First-principles data

HSEsol run on BaSrCrO4 (P21/m), (010) surface, 11.5 Å film finished: calculated Eg = 2.95 eV
DFT-PBEsol run on intermetallic CaZn3Ga (I4mm, tetragonal) finished: calculated Eg = 0.00 eV
r2SCAN+SOC run on scandium bismuth sulfide ScBiS3 (P2_1/m, monoclinic) finished: calculated Eg = 1.17 eV
HSE12s run on CaSc2In3 (P4/mmm), (110) surface, 10.1 Å film finished: calculated Eg = 0.00 eV
hybrid DFT (HSE06) run on intermetallic Zr3Rh2PdAl3 (P-62m, hexagonal), (10-10) surface plane, film thickness 12.3 Å finished: calculated Eg = 0.00 eV
evGW@r2SCAN run on Cu4C4N4Se3S (R3m) finished: calculated Eg = 3.46 eV
GAM run on magnesium zinc nitride Mg2ZnN2 (I4/mmm, tetragonal) (remark: doubtful: the gap is so narrow that the bands may be crossed or inverted) finished: calculated Eg = 0.06 eV
DFT (r2SCAN) run on intermetallic TiRu2Al (P4/mmm, tetragonal), (110) surface plane, film thickness 8.5 Å finished: calculated Eg = 0.00 eV